First-principles data

| formula | system | functional | remark | result |
|---|---|---|---|---|
| a free-standing (010) film of 6 cation layers cut from antipolar orthorhombic (Pbca) HfO2 | indexed on a 10.0 × 5.2 × 5.0 Å cell, with 5 H2O taken up on each face per 50 Å² cell | PBEsol on r2SCAN+rVV10 geometries | the same calculation in r2SCAN+rVV10 missed its lab check | specific surface energy (mean of both faces, relative to the crystal and free H2O at 0 K) -0.32 J/m²; reaction energy per H2O taken up by the bare film (negative if exothermic) -1.340 eV |
| a free-standing (001) film of 6 cation layers cut from antipolar orthorhombic (Pbca) ZrO2 | indexed on a 10.1 × 5.3 × 5.1 Å cell, at +1.5% biaxial strain, bare | PBEsol on r2SCAN+rVV10 geometries | not checked against measurements | specific surface energy (mean of both faces, relative to the equally strained crystal) 1.57 J/m²; energy difference ΔE relative to the undeformed monoclinic (P21/c) bulk crystal 515.5 meV per cation; E_bulk(parent crystal, same strain) − E_bulk(monoclinic P21/c, unstrained) 68.7 meV per cation; absolute vacuum-level difference between the two surfaces 0.00 eV |
| a free-standing (201) film of 7 cation layers cut from antipolar orthorhombic (Pbca) Hf0.5Zr0.5O2 | indexed on a 10.0 × 5.2 × 5.1 Å cell, Hf and Zr in alternate planes, bare | LDA on r2SCAN+rVV10 geometries | not checked against measurements | specific surface energy (mean of both faces) 1.75 J/m²; energy measured from that of the bulk P21/c monoclinic structure 611.0 meV per cation; parent-crystal ΔE vs. bulk monoclinic (P21/c) 26.8 meV per cation; absolute vacuum-level difference between the two surfaces 0.04 eV |